Computed values

- V_Si near the HfO$_2$/Si(001) interface, 4.6 Å into the Si from interface 1, the upper (001) face of Si against HfO2, at a site bonded to 4 Si: r²SCAN (remark: one site in one model; shallow levels aren't counted; the defect moves or rebonds away from this site) thermodynamically stable charge state with the Fermi level at the Si valence band maximum 0.00 e, q(E$_F$ = E$_C$), Si -1 e
- interstitial H near the interface of SiO2 on Si(110), 0.2 Å into the Si from interface 1, bonded to 1 Si at charge +1, bonded to 1 Si at charge -1: TASK (remark: one site in one model; shallow levels aren't counted; its depth differs with its charge) thermodynamically stable charge state with the Fermi level at the Si valence band maximum 1 e, q(E$_F$ = E$_C$), Si -1 e